DFT results

Formula  Theory  Result
Pt3Au on Re-covered Ru(0001) with an applied strain of +1.5% at 120 °C  Ours   (PBE)  energy of the most favorable exchange with the second layer 1.48 eV; atop M–CO stretch frequency 439 cm^-1; C–O stretch frequency of on-top CO 2058 cm^-1
Ir3Ru/Ru(0001) (ε = −1.2%, T = 160 °C, p = 10000 Pa)  Ours   (PBE)  energy of the most favorable exchange with the second layer 0.33 eV; O + H activation energy E_a 0.99 eV; log10(time to clean [s]) -1.92
Cu3Pd/Cu(111) surface (T = 150 °C)  Ours   (PBE)  energy of the most favorable exchange with the second layer 0.08 eV; E_ads(CO) -0.994 eV; C–O stretch frequency of on-top CO 2053 cm^-1
Ru(0001) (T = 300 °C, p = 100 Pa)  RPBE  energy of the most favorable exchange with the second layer 0.00 eV; barrier for the reaction of OH with atomic hydrogen 1.08 eV